compound, case, functional, remark, oxygen-17 quadrupolar coupling C_Q [MHz]
amorphous InGaZnO4 of low density (5.53 g/cm³), "O atom (bonded to 2 In and 2 Ga; 2.86 Å from the defect) at an O vacancy holding two H (charge +2; as one H on metal and a hydroxyl; the missing O was bonded to 2 In and 1 Zn; nearest metals In at 2.1 Å, In at 2.1 Å, Zn at 2.6 Å, Zn at 3.6 Å and Zn at 3.6 Å)", HSE06 on r2SCAN geometries, "such values missed their lab check; a learned potential made the glass; the sign means little, as η is near 1", -2.54